1. monoclinic C4H14CuK2N6O8 (P21/c, no. 14): r²SCAN+rVV10 number of 2p electrons per oxygen atom in filled states 4.9, centre of gravity of the occupied O 2p states with respect to the top of the valence band -4.78 eV, number of 2p electrons per nitrogen atom in filled states 3.8, centre of gravity of the occupied N 2p states with respect to the top of the valence band -5.16 eV, number of 1s electrons per hydrogen atom in filled states 0.4, centre of gravity of the occupied H 1s states with respect to the top of the valence band -8.40 eV
2. La2Co2P2N (C2/m): DFT-r2SCAN number of 3p electrons per phosphorus atom in filled states 3.7, E_F-referenced center of mass of the occupied P 3p partial DOS -3.86 eV, number of 2p electrons per nitrogen atom in filled states 4.0, E_F-referenced center of mass of the occupied N 2p partial DOS -4.22 eV
3. monoclinic BaMnSi2S6 (C2/c, no. 15): DFT-r2SCAN number of 5p electrons per barium atom in filled states 6.0, centre of gravity of the occupied Ba 5p states with respect to the top of the valence band -12.14 eV, number of 3d electrons per manganese atom in filled states 5.3, centre of gravity of the occupied Mn 3d states with respect to the top of the valence band -2.55 eV, number of 3p electrons per silicon atom in filled states 2.2, number of 3p electrons per sulfur atom in filled states 4.9
4. monoclinic Tl2PbCl8 (C2/m, no. 12): r²SCAN+rVV10 number of 3p electrons per chlorine atom in filled states 5.4, centre of gravity of the occupied Cl 3p states with respect to the top of the valence band -1.48 eV
5. monoclinic K2UNp2Se6 (C2/m, no. 12): r²SCAN+rVV10 number of 3p electrons per potassium atom in filled states 6.0, centre of gravity of the occupied K 3p states with respect to the top of the valence band -14.08 eV, number of 6d electrons per uranium atom in filled states 2.3, number of 5f electrons per uranium atom in filled states 2.9, centre of gravity of the occupied U 5f states with respect to the top of the valence band -0.64 eV, number of 6d electrons per neptunium atom in filled states 1.9
6. hexagonal Sr5Pa3O12 (P-62m, no. 189): DFT-r2SCAN number of 6d electrons per protactinium atom in filled states 1.6, E_F-referenced center of mass of the occupied Pa 6d partial DOS -6.27 eV, number of 5f electrons per protactinium atom in filled states 1.6, E_F-referenced center of mass of the occupied Pa 5f partial DOS -4.25 eV, number of 2p electrons per oxygen atom in filled states 4.9, E_F-referenced center of mass of the occupied O 2p partial DOS -5.32 eV
7. tetragonal CaLaP (I4/mmm, no. 139): r²SCAN+rVV10 number of 5d electrons per lanthanum atom in filled states 2.3, E_F-referenced center of mass of the occupied La 5d partial DOS -1.97 eV, number of 4f electrons per lanthanum atom in filled states 0.1, E_F-referenced center of mass of the occupied La 4f partial DOS -1.87 eV, number of 3p electrons per phosphorus atom in filled states 4.2, E_F-referenced center of mass of the occupied P 3p partial DOS -2.99 eV
8. tetragonal BaZn2In2 (I4/mmm, no. 139): DFT-r2SCAN number of 5p electrons per indium atom in filled states 3.1, E_F-referenced center of mass of the occupied In 5p partial DOS -2.11 eV
9. hexagonal Ba5Ga5Pb (P-6m2, no. 187): DFT-r2SCAN number of 6s electrons per lead atom in filled states 1.8, E_F-referenced center of mass of the occupied Pb 6s partial DOS -7.75 eV, number of 6p electrons per lead atom in filled states 4.3, E_F-referenced center of mass of the occupied Pb 6p partial DOS -0.93 eV
10. tetragonal LaRh2Sb2 (P4/nmm, no. 129): DFT-r2SCAN number of 5d electrons per lanthanum atom in filled states 2.2, E_F-referenced center of mass of the occupied La 5d partial DOS -2.45 eV, number of 4f electrons per lanthanum atom in filled states 0.2, E_F-referenced center of mass of the occupied La 4f partial DOS -1.77 eV, number of 4d electrons per rhodium atom in filled states 8.5, E_F-referenced center of mass of the occupied Rh 4d partial DOS -2.70 eV
11. hexagonal Hf6VAs2 (P-62m, no. 189): DFT-r2SCAN number of 4p electrons per arsenic atom in filled states 3.7, E_F-referenced center of mass of the occupied As 4p partial DOS -4.26 eV
12. cubic K2CeUO6 (Fm-3m, no. 225): DFT-r2SCAN number of 3p electrons per potassium atom in filled states 6.0, centre of gravity of the occupied K 3p states with respect to the top of the valence band -11.91 eV, number of 5d electrons per cerium atom in filled states 1.4, centre of gravity of the occupied Ce 5d states with respect to the top of the valence band -2.55 eV, number of 4f electrons per cerium atom in filled states 0.9, centre of gravity of the occupied Ce 4f states with respect to the top of the valence band -1.18 eV
13. monoclinic TlAgYCl5 (C2/c, no. 15): r²SCAN+rVV10 number of 6s electrons per thallium atom in filled states 2.0, centre of gravity of the occupied Tl 6s states with respect to the top of the valence band -3.22 eV, number of 6p electrons per thallium atom in filled states 0.7, number of 4d electrons per silver atom in filled states 9.9, centre of gravity of the occupied Ag 4d states with respect to the top of the valence band -1.68 eV, number of 4d electrons per yttrium atom in filled states 1.6
14. monoclinic Co2TeSe3 (C2/m, no. 12): r²SCAN+rVV10 number of 4p electrons per selenium atom in filled states 4.3, E_F-referenced center of mass of the occupied Se 4p partial DOS -3.52 eV
15. triclinic KV4(P4O13)(PO4)(P2O7) (P-1, no. 2): r²SCAN+U number of 3p electrons per potassium atom in filled states 6.0, centre of gravity of the occupied K 3p states with respect to the top of the valence band -12.80 eV, number of 3d electrons per vanadium atom in filled states 3.0, centre of gravity of the occupied V 3d states with respect to the top of the valence band -2.30 eV, number of 3p electrons per phosphorus atom in filled states 1.1, centre of gravity of the occupied P 3p states with respect to the top of the valence band -6.98 eV
16. trigonal K3Ag2CrF9 (P-3m1, no. 164): r²SCAN+U number of 2p electrons per fluorine atom in filled states 5.7, E_F-referenced center of mass of the occupied F 2p partial DOS -4.45 eV
17. trigonal CaBiPuO6 (P-31c, no. 163): r²SCAN+U number of 6s electrons per bismuth atom in filled states 1.8, centre of gravity of the occupied Bi 6s states with respect to the top of the valence band -7.15 eV, number of 6p electrons per bismuth atom in filled states 1.2, centre of gravity of the occupied Bi 6p states with respect to the top of the valence band -3.47 eV, number of 6d electrons per plutonium atom in filled states 1.6, centre of gravity of the occupied Pu 6d states with respect to the top of the valence band -3.42 eV
18. hexagonal LiPrGe (P-62m, no. 189): DFT-r2SCAN number of 5d electrons per praseodymium atom in filled states 2.1, E_F-referenced center of mass of the occupied Pr 5d partial DOS -1.70 eV, number of 4s electrons per germanium atom in filled states 1.4, E_F-referenced center of mass of the occupied Ge 4s partial DOS -7.67 eV, number of 4p electrons per germanium atom in filled states 3.4, E_F-referenced center of mass of the occupied Ge 4p partial DOS -1.41 eV
19. orthorhombic K2BO2(OH) (Pnma, no. 62): DFT-r2SCAN number of 3p electrons per potassium atom in filled states 6.0, centre of gravity of the occupied K 3p states with respect to the top of the valence band -12.19 eV, number of 1s electrons per hydrogen atom in filled states 0.4, centre of gravity of the occupied H 1s states with respect to the top of the valence band -6.89 eV, number of 2p electrons per boron atom in filled states 1.1, centre of gravity of the occupied B 2p states with respect to the top of the valence band -3.87 eV
20. tetragonal Ba5Bi2OS (P4/mmm, no. 123): r²SCAN+rVV10 number of 5p electrons per barium atom in filled states 5.9, centre of gravity of the occupied Ba 5p states with respect to the top of the valence band -13.62 eV, number of 6s electrons per bismuth atom in filled states 1.8, centre of gravity of the occupied Bi 6s states with respect to the top of the valence band -9.60 eV, number of 6p electrons per bismuth atom in filled states 4.8, centre of gravity of the occupied Bi 6p states with respect to the top of the valence band -1.12 eV
21. hexagonal Ce7Rh3 (P63mc, no. 186): DFT-r2SCAN number of 5d electrons per cerium atom in filled states 2.2, E_F-referenced center of mass of the occupied Ce 5d partial DOS -1.62 eV, number of 4f electrons per cerium atom in filled states 1.1, E_F-referenced center of mass of the occupied Ce 4f partial DOS -0.32 eV, number of 4d electrons per rhodium atom in filled states 8.2, E_F-referenced center of mass of the occupied Rh 4d partial DOS -2.83 eV
22. tetragonal La2PdPt4As3 (P-4m2, no. 115): DFT-r2SCAN number of 5d electrons per lanthanum atom in filled states 2.1, E_F-referenced center of mass of the occupied La 5d partial DOS -2.96 eV, number of 4f electrons per lanthanum atom in filled states 0.2, E_F-referenced center of mass of the occupied La 4f partial DOS -2.08 eV, number of 4d electrons per palladium atom in filled states 9.3, E_F-referenced center of mass of the occupied Pd 4d partial DOS -2.67 eV
23. Sr4BiNTe (Cmcm): r²SCAN+rVV10 number of 6s electrons per bismuth atom in filled states 1.8, centre of gravity of the occupied Bi 6s states with respect to the top of the valence band -9.93 eV, number of 6p electrons per bismuth atom in filled states 4.9, centre of gravity of the occupied Bi 6p states with respect to the top of the valence band -1.35 eV, number of 2p electrons per nitrogen atom in filled states 4.9, centre of gravity of the occupied N 2p states with respect to the top of the valence band -1.26 eV
24. ScCoSi2 (Immm): DFT-r2SCAN number of 3d electrons per scandium atom in filled states 2.0, E_F-referenced center of mass of the occupied Sc 3d partial DOS -2.37 eV, number of 3d electrons per cobalt atom in filled states 8.1, E_F-referenced center of mass of the occupied Co 3d partial DOS -2.02 eV, number of 3p electrons per silicon atom in filled states 2.9, E_F-referenced center of mass of the occupied Si 3p partial DOS -3.71 eV